{"compound": "C1 N2 Nb2 Ta4", "space_group": "C2", "method": "PBEsol", "remark": "doubtful: it includes the strain energy of another functional's geometry", "formation energy per atom [eV/atom]": -1.03}
{"compound": "NbSTe", "space_group": "R3m", "system": "sheet, 1 layer", "method": "rSCAN", "remark": "doubtful: it includes the strain energy of another functional's geometry", "formation energy per atom [eV/atom]": -0.85}